Simulation summary

- RbAmS4 (P4/nbm): r2SCAN+rVV10 magnetization M 1.00 μ_B/atom
- Li<sub>2</sub>NpS<sub>6</sub>Zr<sub>2</sub> (C2/m, #12): r2SCAN meta-GGA magnetization M 0.00 μ_B/atom
- CrGeLaO<sub>5</sub> (Pbam, #55): r2SCAN+U magnetization M 0.00 μ_B/atom
- LiNp<sub>2</sub>O<sub>8</sub>Pb (C2/m, #12): r2SCAN meta-GGA magnetization M 0.08 μ_B/atom
- Br<sub>6</sub>LiNbRb (P-31c, #163): r2SCAN+rVV10 magnetization M 0.11 μ_B/atom
- Ca2CoWO6 (P21/c): r2SCAN+U magnetization M 0.00 μ_B/atom
- NbNiTi<sub>4</sub> (P4/mmm, #123): r2SCAN meta-GGA magnetization M 0.00 μ_B/atom
- MgN<sub>2</sub>V (P2/c, #13): r2SCAN meta-GGA magnetization M 0.00 μ_B/atom
- FeNpO<sub>6</sub>Zn (P-31c, #163): r2SCAN+U magnetization M 0.00 μ_B/atom
- Cl<sub>4</sub>KV (I-4, #82): r2SCAN+U+rVV10 magnetization M 0.33 μ_B/atom
- Cl<sub>9</sub>CoCu<sub>2</sub>Rb<sub>3</sub> (P-3m1, #164): r2SCAN+U magnetization M 0.07 μ_B/atom
- NaNiO<sub>9</sub>P<sub>3</sub> (R3, #146): r2SCAN+U magnetization M 0.14 μ_B/atom